DFT results

With r2SCAN+rVV10, we obtain for As3 Se2 Te1 Y6 (C2/m, monoclinic) an Y 4d partial density of states at the Fermi level per eV per Y atom of 0.58, an As 4s partial density of states at the Fermi level per eV per As atom of 0.004, an As 4p partial density of states at the Fermi level per eV per As atom of 0.069, a Te 5s partial density of states at the Fermi level per eV per Te atom of 0.003, a Te 5p partial density of states at the Fermi level per eV per Te atom of 0.089 and a Se 4p partial density of states at the Fermi level per eV per Se atom of 0.074.

Calculations on F1 H3 K4 (Pm-3m, cubic) with r²SCAN yield a 3p orbital population per K atom (occupied states) of 6.0, an occupied K 3p band center relative to the valence band maximum of -12.80 eV, a 1s orbital population per H atom (occupied states) of 1.6, an occupied H 1s band center relative to the valence band maximum of -0.40 eV, a 2p orbital population per F atom (occupied states) of 5.8 and an occupied F 2p band center relative to the valence band maximum of -2.97 eV.